| compound | space group | case | method | result |
|---|---|---|---|---|
| NaCaTlGe | F-43m, no. 216 | - | r2SCAN | density 5.645 g/cc; nearest-neighbor distance averaged over all atoms 3.191 angstrom; unit-cell parameter a 7.369 angstrom; mean bond length between the Ge site and its 8 nearest neighbours 3.191 angstrom |
| NdSH | P4/nmm, no. 129 | - | HSE06+SOC | computed band gap 0.24 eV |
| Pu2Rh2In | P4/mbm | +3% shear strain between [110] and [001] | PBEsol | computed band gap 0.00 eV |
| Ni5GaP | P4/mmm | -2% biaxial strain in the (100) plane | HSE03 | electronic DOS in a window of about ±0.2 eV centered on the Fermi energy 0.107 states/eV per atom; energy difference ΔE with respect to the unstrained lattice 9.011 meV atom⁻¹; average in-plane stress (tensile positive) -6.729 GPa |